Computed values

[transition-state theory on rev-vdW-DF2//r²SCAN+rVV10] amorphous SiO2 with 4.1 OH per nm², H2 adsorbed on a full inhibitor layer of acetic acid (bound by AcOH + OH* → C2H3O2* + H2O; 3.4 per nm²), 1.45 nm² cell, gas at 10 Pa (remark: r2SCAN+rVV10 missed its lab check on layers' densities and losses; one patch of a glass that a learned potential made; the slab has a lower form): log10 of the equilibrium fractional coverage by the intact molecule at 250 °C, ignoring reactions = -7.5
[transition-state theory on optB88-vdW//r²SCAN+rVV10] bare W(110), MoCl5 adsorbed on a full inhibitor layer of butanoic acid (bound by nPrCOOH → C4H7O* + O* + ½ H2; 4.0 per nm²), less one molecule per cell,, 1.48 nm² cell, gas at 10 Pa (remark: not checked against measurements; with estimated vibrations): log10 of the equilibrium fractional coverage by the intact molecule at 400 °C, ignoring reactions = 0.0
[transition-state theory on HSE06-D3(BJ)//r²SCAN+rVV10] non-crystalline Si₃N₄ with 4.3 surface NH₂ and 4.3 surface NH per square nanometer, AlCl3 adsorbed, supercell area 1.16 nm², p_gas = 10 Pa (remark: not checked against measurements; one patch of a glass that a learned potential made; the slab has a lower form): log10 of the equilibrium fractional coverage by the intact molecule at 250 °C, ignoring reactions = 0.0
[transition-state theory on rev-vdW-DF2//r²SCAN+rVV10] TiN(111) surface with 1 ML of NH at the lattice positions of the next N layer, HfCl4 adsorbed, supercell area 0.93 nm², p_gas = 10 Pa (remark: not checked against measurements): log10 of the equilibrium fractional coverage by the intact molecule at 250 °C, ignoring reactions = -2.0
[transition-state theory on HSE06-D3(BJ)//r²SCAN+rVV10] a-Al₂O₃ (7.2 OH/nm²), WF6 adsorbed on a full inhibitor layer of acetic acid (bound by AcOH + OH* → C2H3O2* + H2O; 5.4 per nm²), supercell area 1.11 nm², p_gas = 10 Pa (remark: not checked against measurements; one patch of a glass that a learned potential made; the reference layer relaxed to a lower form; the slab has a lower form; with estimated vibrations): log10 of the equilibrium fractional coverage by the intact molecule at 400 °C, ignoring reactions = -11.0
[transition-state theory on rev-vdW-DF2//r²SCAN+rVV10] bare Ru(0001) slab, (cyclopentadienyl)tris(dimethylamido)hafnium adsorbed on a full inhibitor layer of ethanethiol (bound by EtSH → C2H5S* + ½ H2; 6.3 per nm²), supercell area 1.57 nm², p_gas = 10 Pa (remark: not checked against measurements; with estimated vibrations): log10 of the equilibrium fractional coverage by the intact molecule at 250 °C, ignoring reactions = -10.9
[transition-state theory on rev-vdW-DF2//r²SCAN+rVV10] bare Mo(110) slab, MoOCl4 adsorbed on a full inhibitor layer of acetylacetone (enol) (bound by Hacac → C5H7O2* + ½ H2; 3.3 per nm²), less one molecule per cell,, supercell area 1.54 nm², p_gas = 10 Pa (remark: not checked against measurements; with estimated vibrations): log10 of the equilibrium fractional coverage by the intact molecule at 400 °C, ignoring reactions = 0.0
[transition-state theory on rev-vdW-DF2//r²SCAN+rVV10] amorphous HfO2 with 6.7 OH per nm², 1-hexene adsorbed, 1.19 nm² cell, gas at 10 Pa (remark: not checked against measurements; one patch of a glass that a learned potential made): log10 of the equilibrium fractional coverage by the intact molecule at 250 °C, ignoring reactions = -6.6
[transition-state theory on r²SCAN+rVV10] bare Cu(111) slab, tetrakis(dimethylamido)hafnium adsorbed on a full inhibitor layer of CF3COOH (bound by CF3COOH → C2O2F3* + ½ H2; 6.1 per nm²), less one molecule per cell,, supercell area 1.48 nm², p_gas = 10 Pa (remark: not checked against measurements; with estimated vibrations): log10 of the equilibrium fractional coverage by the intact molecule at 250 °C, ignoring reactions = -7.8